Simulation summary

Formula, Space group, Case, Functional, Remark, Result
Sr4GaSi3, No. 25, -, vdW-DF3-opt1, "doubtful: the average over energy may be far from the value at the Fermi level itself, and can even change the other way", density of states N(E) averaged over approximately EF ± 0.4 eV 0.430 states/eV per atom
Hf2TiMoN2 (010) surface, No. 38, d_slab = 3.7 Å, optB88-vdW, -, density of states N(E) averaged over approximately EF ± 0.2 eV 1.095 states/eV per atom
CoNb3S6, No. 182, "Nb-site Zr (site 1 of 2), 1/12 substitution", HSEsol, "doubtful: a missing or small moment may come from starting with too little spin, or none", density of states N(E) averaged over approximately EF ± 0.4 eV 0.196 states/eV per atom
Bi8SeS5, No. 12, -, rev-vdW-DF2, -, formation energy -0.31 eV atom⁻¹